Computed values

tetragonal Cd4CoI10 (space group I-4), substrate: InSb(001) | r2SCAN+U | strain at the best simple match to InSb(001) 8.8 % | strain at the best match to InSb(001) that keeps its symmetry 8.8 % | strain at the best simple match to InSb(001) that keeps its symmetry 8.8 % | smallest cell that fits InSb(001) within 2% 107 Å²